Simulation summary

## the asymmetric 12.7° tilt grain boundary about [110], (-6 6 7)/(-7 7 5) in bcc Mo
RPBE results
remark: not checked against measurements
grain boundary energy (γ$_{gb}$): 1.25 J/m²